Q: What does BLYP give for the SrAgZnSi2 (100) surface (space group I-4m2) (8.5 Å film)?
A: The work function Φ is 3.28 eV.

Q: What does r2SCAN+SOC give for the Mo3GeSi5 (110) surface (space group Imm2) (12.2 Å film)?
A: The work function Φ is 4.54 eV.

Q: What does GGA-PBEsol give for the V4Ru3Co (110) surface (space group P4/mmm) (4.2 Å film)?
A: The work function Φ is 4.66 eV.

Q: What does GGA-PBEsol give for the Pd4BiAs3 (010) surface (space group Imm2) (12.0 Å film)?
A: The work function Φ is 4.98 eV.

Task: estimate the GGA-PBEsol result for the (110) surface of TiIrPdCu (space group F-43m) (4.3 Å film) (remark: doubtful: the cells may differ in a second way, such as a distortion that only some of them made, so their differences needn't come from the stated change).
Answer: work function Φ 4.60 eV

Task: estimate the GGA-PBEsol result for the CaRuCuSi2 (100) surface (space group I-4m2) (9.9 Å film).
Answer: work function Φ 4.06 eV

Q: What does BEEF-vdW give for the (001) surface of Pt6Ni5P (space group Immm) (11.5 Å film)?
A: The work function Φ is 5.45 eV.

Q: What does rVV10 give for an atomically thin sheet of Sn2Te2Se (space group R-3m) (2 layers)?
A: The work function Φ is 5.08 eV.